First-principles data

crystal  case  method  remark  H(298 K) − ΣH(free reactants, 298 K) [kJ/mol]
the reactant complex of the gas-phase protolysis Ga(C2H5)3 + CH3CH2OH → Ga(CH3CH2O)(C2H5)2 + C2H6  singlet  PBE0-D3(BJ)//ωB97X-D3(BJ)  not checked against measurements  -50.3
pre-reaction complex of the gas-phase protolysis SiF$_4$ + HN(CH$_3$)$_2$ → SiF$_3$N(CH$_3$)$_2$ + HF  singlet  r²SCAN-D4//ωB97X-D3(BJ)  not checked against measurements  -57.4
pre-reaction complex of the gas-phase protolysis RuOF$_4$ + CH$_3$OH → RuO(CH$_3$O)F$_3$ + HF  singlet  ωB97M-V//ωB97X-D3(BJ)  not checked against measurements  -62.8
reactant complex of the gas-phase abstraction Rh(Me-amd)(CO)2 + Br → Rh(CH3NC(CH3)NCH2)(CO)2 + HBr  doublet; Me-amd: N,N'-dimethylacetamidinate  PBE0-D3(BJ)//ωB97X-D3(BJ)  not checked against measurements  -143.2
the reactant complex of the gas-phase abstraction Ni(Me-amd)2 + CH3 → Ni(CH3NC(CH3)NCH2)(Me-amd) + CH4  doublet; Me-amd: N,N'-dimethylacetamidinate  ωB97M-V//ωB97X-D3(BJ)  not checked against measurements  -28.5
post-reactive complex in the gas-phase reaction of Rh(NH$_2$)$_2$F$_4$ with NH$_3$ to give Rh(NH$_2$)$_3$F$_3$ and HF  quartet  ωB97M-V//ωB97X-D3(BJ)  not checked against measurements  -96.2
pre-reactive complex for gas-phase ligand exchange between SnH(CH$_3$)$_3$ and AlH$_3$ to form SnH$_2$(CH$_3$)$_2$ and AlH$_2$(CH$_3$)  singlet  PBE0-D3(BJ)//ωB97X-D3(BJ)  not checked against measurements  -53.5
pre-reaction complex of the gas-phase protolysis ZrCl$_2$F$_2$ + HF → ZrClF$_3$ + HCl  singlet  ωB97M-V//ωB97X-D3(BJ)  not checked against measurements  -34.5
intermediate of the gas-phase ligand exchange AlH(CH3CH(CH3)O)(CH3) + AlH3 → AlH2(CH3CH(CH3)O) + AlH2(CH3)  singlet, with both the old and the new bonds  r²SCAN-D4//ωB97X-D3(BJ)  not checked against measurements  -114.7
the reactant complex of the gas-phase ligand exchange TaH3Cp2 + Al(CH3)3 → TaH2(CH3)Cp2 + AlH(CH3)2  singlet  ωB97M-V//ωB97X-D3(BJ)  not checked against measurements  -71.4
intermediate of the gas-phase ligand exchange Rh(Me-amd)(CO)2 + AlCl3 → RhCl(CO)2 + Al(Me-amd)Cl2  singlet, with both the old and the new bonds; Me-amd: N,N'-dimethylacetamidinate  PW6B95-D3(BJ)//ωB97X-D3(BJ)  not checked against measurements  -183.2
the reactant complex of the gas-phase ligand exchange WH2Cp2 + Al(C2H5)3 → WH(C2H5)Cp2 + AlH(C2H5)2  singlet  PW6B95-D3(BJ)//ωB97X-D3(BJ)  not checked against measurements  -90.3
the reactant complex of the gas-phase protolysis TiF4 + CH3C(O)OH → Ti(CH3C(O)O)F3 + HF  singlet  r²SCAN-D4//ωB97X-D3(BJ)  not checked against measurements  -72.4
the product complex of the gas-phase protolysis Cu(dmap)2 + HI → Cu(dmap)I + Hdmap  doublet; Hdmap: 1-dimethylamino-2-propanol, dmap: 1-dimethylamino-2-propoxide  PW6B95-D3(BJ)//ωB97X-D3(BJ)  not checked against measurements  -139.7
encounter complex in the gas-phase protolytic reaction of PtCl2(CO)2 with CH3SH yielding Pt(CH3S)Cl(CO)2 and HCl  spin singlet  PW6B95-D3(BJ)//ωB97X-D3(BJ)  not checked against measurements  -22.2
encounter complex of IrF$_6$ and CH$_3$C(O)OH in the gas-phase protolysis yielding Ir(CH$_3$C(O)O)F$_5$ and HF  quartet  PBE0-D3(BJ)//ωB97X-D3(BJ)  not checked against measurements; strong spin-orbit coupling is left out  17.2